Crystal	Symmetry	System	Theory	Remark	Substitution energy [eV]
Pt<sub>2</sub>HfS<sub>3</sub>Se<sub>3</sub>	-	substitutional Te on the S site (site 2 of 3) in a sheet, substituted fraction x = 1/9	HSE06	doubtful: it includes the strain energy of another functional's geometry	-0.24
Nb<sub>5</sub>Se<sub>4</sub>	I4/m	substitutional Ca on the Nb site (12-fold site), substituted fraction x = 1/15	HSE06	-	1.76
Ga<sub>3</sub>InAs<sub>3</sub>Sb	P3m1	substitutional Si on the Ga site (next to 1 As and 3 Sb), substituted fraction x = 1/12	LDA	doubtful: it includes the strain energy of another functional's geometry	1.00
2H-barium nickelate	-	substitutional Au on the Ni site, substituted fraction x = 1/6	r2SCAN	-	4.30